IrO2 (P42/mnm), C migration by the interstitial mechanism, at rest C takes a site of O and pushes that atom out
functional: r²SCAN+rVV10 on rescaled r²SCAN geometries
remark: not checked against measurements
migration barrier for diffusion along [001] (without zero-point energy): 1.81 eV
migration barrier for diffusion along [001] (with zero-point energy from r2SCAN): 1.78 eV